Simulation summary

At the r2SCAN level, monoclinic ordered Cs0.5Rb0.5SnBi (Cm, No. 8) shows a heat of formation of -0.36 eV per atom. According to r2SCAN, monoclinic ordered FeSc2Si1.5Ge0.5 (Cm, No. 8) has a heat of formation of -0.63 eV per atom. According to SCAN, monoclinic HgPb2Se2SnTe2 (P2/m, No. 10) (remark: doubtful: it includes the strain energy of another functional's geometry) has a heat of formation of -0.32 eV per atom. According to r2SCAN+D3(BJ), a sheet of Hf3VS4Se4 (Pm) (1 layer) has a heat of formation of -1.42 eV per atom. At the r2SCAN level, hexagonal GeNi3Ta2 (P6_3/mmc, No. 194) shows a heat of formation of -0.33 eV per atom. According to optB88-vdW, orthorhombic Co4InPb3Sn4 (Amm2, No. 38) (remark: doubtful: it includes the strain energy of another functional's geometry) has a heat of formation of 0.10 eV per atom. According to PBEsol, Pb4Sn4Se5STe2 (Fmm2) has a heat of formation of -0.44 eV per atom. According to PET-MAD-S 1.6 (machine-learned potential), monoclinic As3NPd2 (P2_1, No. 4) has a heat of formation of 0.05 eV per atom.